* P(CH3)3-covered Al-terminated θ-CuAl2(001), 1.46 nm² cell: r2SCAN+rVV10//rev-vdW-DF2 (remark: not checked against measurements) mean adsorption energy per adsorbate at 0.7 per nm² (negative values mean binding) -1.32 eV, mean adsorption energy per adsorbate at 1.4 per nm² (negative values mean binding) -1.25 eV, mean adsorption energy per adsorbate at 2.1 per nm² (negative values mean binding) -1.19 eV, mean adsorption energy per adsorbate at 2.7 per nm² (negative values mean binding) -1.14 eV
* a-Si3N4 surface bearing 4.3 NH2 groups and 4.3 NH groups per nm², reaction N-H* + HfCp(NMe2)3 → N-Hf(C5H5)(NMe2)2* + HNMe2 (HfCp(NMe2)3 = (cyclopentadienyl)tris(dimethylamido)hafnium) at a full inhibitor layer of acetylacetone (enol) (bound by Hacac + NH2* → C5H7O2* + NH3; 3.4 per nm²), less one molecule per cell,, 1.16 nm² cell, gas at 10 Pa: transition-state theory on ωB97M-V//r2SCAN+rVV10 (remark: not checked against measurements; from a constrained structure, not a true saddle; its edge-sharing tetrahedra may be unusually reactive; one patch of a glass that a learned potential made; the slab has a lower form; with estimated vibrations) log₁₀ of the net reaction rate per surface site (s⁻¹) at 150 °C, side reactions ignored -16.6, log₁₀ of the net reaction rate per surface site (s⁻¹) at 250 °C, side reactions ignored -14.3, log₁₀ of the net reaction rate per surface site (s⁻¹) at 350 °C, side reactions ignored -12.7
* a-SiO2 with an OH site density of 4.1 sites/nm², reaction O-[C3H9Si]* + Ru(EtCp)2 → O-Ru(EtCp)* + [C3H9Si]EtCp (Ru(EtCp)2 = bis(ethylcyclopentadienyl)ruthenium) at a full inhibitor layer of hexamethyldisilazane (bound by SiMe3(NHSiMe3) + H* → SiC3H9* + SiC3H11N; 2.8 per nm²), less one molecule per cell,, 1.45 nm² cell: optB88-vdW//r2SCAN+rVV10 (remark: not checked against measurements; one patch of a glass that a learned potential made; the separated products may be too high; the slab has a lower form) overall energy change of reaction from isolated reactants to isolated products 3.32 eV
* bare a-Al2O3, surface Al atom (bonded to 4 O; 1.8 Å below the surface's top heavy atom; one of 9 alike): r2SCAN+rVV10 (remark: one small patch, and a learned potential made the glass) shortest Al-O bond distance 1.70 angstrom, longest Al–O bond length 1.83 angstrom
* amorphous HfO2 with 6.7 OH per nm², reaction C3H7Cl2OSi* + H* → C3H8Cl2OSi at a full inhibitor layer of trichloro(propyl)silane (bound by Si(nPr)Cl3 + H* → SiC3H7Cl2* + HCl; 2.5 per nm²), 1.19 nm² cell: transition-state theory on optB88-vdW//r2SCAN+rVV10 (remark: r2SCAN+rVV10 missed its lab check on layers' densities and losses; one patch of a glass that a learned potential made) Arrhenius activation energy in the forward direction at 250 °C 1.01 eV, log10 of the forward reaction rate constant in s⁻¹, T = 250 °C 2.8, log10 of the backward rate constant (s⁻¹) at 250 °C 12.7, Ea for desorption of the gaseous product (Arrhenius, 250 °C) 1.55 eV, base-10 logarithm of the product desorption rate constant in s⁻¹ at 250 °C 4.0
* Al7BN8 (Cm), Ru on B's site, an ordered alloy: DD-RSH-CAM closest ruthenium–nitrogen distance, charge state +3 1.84 angstrom, distance of the Ru atom from the lattice site, charge +3 0.15 angstrom, closest ruthenium–nitrogen distance, charge state +2 1.85 angstrom, distance of the Ru atom from the lattice site, charge +2 0.22 angstrom, closest ruthenium–nitrogen distance, charge state +1 1.94 angstrom, distance of the Ru atom from the lattice site, charge +1 0.24 angstrom
* Cl-precovered (10.3 atoms/nm²), Si-terminated C54-TiSi2(111) with adsorbed Si3H8, 1.36 nm² cell: r2SCAN+rVV10//rev-vdW-DF2 (remark: the same calculation in rev-vdW-DF2 missed its lab check on clean surfaces; the surface itself rearranges; the layer rearranges into a lower form than its reference; an adsorbed state may be short-lived; it may split as it lands; the layer has a lower arrangement that the search missed; may include a further rebuilding of the surface) energy of adsorption (negative = exothermic) -0.34 eV
* amorphous In-Zn oxide (In:Zn = 1:5), O atom (bonded to 2 In and 2 Zn; 3.23 Å from the defect) at interstitial H (charge -1; as H on metal; nearest metals Zn at 1.7 Å, Zn at 1.7 Å, In at 2.7 Å, In at 3.0 Å and Zn at 3.0 Å): HSE06 on r2SCAN geometries (remark: such values missed their lab check; a learned potential made the glass; usually not the lowest form at this charge) oxygen-17 quadrupolar coupling C_Q -2.57 MHz
* gaseous [AgH]2: PBE0-D3(BJ) shortest center-to-ligand Ag-H distance 1.654 angstrom, maximum Ag-H distance between the central atom and its ligands 1.800 angstrom, IAO atomic charge at the Ag center 0.46 e, Q_Bader of the central Ag 0.38 e, distance between the two central atoms 2.713 angstrom
* Al(CH3)2_ads + MoO2Cl2_ads → Al(CH3)2Cl_ads + MoO2Cl_ads over Mo(110): harmonic transition-state theory on r2SCAN+rVV10//rev-vdW-DF2 (remark: the same calculation in rev-vdW-DF2 missed its lab check on barriers; only an estimate, as no saddle converged) lg(kf/s⁻¹) at 200 °C, site-normalised, unit coverages 8.2, lg(kf/s⁻¹) at 300 °C, site-normalised, unit coverages 8.9, lg(kf/s⁻¹) at 400 °C, site-normalised, unit coverages 9.4, 300 °C reverse rate constant per site at unit coverages, log10(k/s⁻¹) 9.6
* HfO2 (polar orthorhombic Pca2₁) doped with Ba on 3.12% of the cation sublattice and charge-balanced by vacancies on 1.56% of O sites, (001) film at -3% biaxial strain, one quasi-random Hf31BaO63 cell, single domain, axis 1 the long one and 3 along the polarization as counted from fluorite: r2SCAN+rVV10 (remark: not checked against measurements) piezoelectric tensor element e31 -0.72 C/m2, piezoelectric tensor element e32 -1.75 C/m2, piezoelectric tensor element e15 0.00 C/m2, piezoelectric tensor element e24 0.74 C/m2
* triclinic RhBi2, r2SCAN structure, axes a < b < c: LAK (remark: without dispersion, so weakly bound layers or chains may lie too far apart) Fermi velocity averaged over the Fermi surface 5.24 ×10⁵ m/s